First-principles data

With PBEsol, we obtain for the (11-20) lithium aluminum disulfide surface (P3m1) (11.3-Å-thick slab) an electron affinity χ of 3.70 eV.
Calculations on the (11-20) Al2 N1 P1 surface (R3m) (5.2-Å-thick slab) with HSE06+D3(BJ) yield an electron affinity χ of 4.08 eV.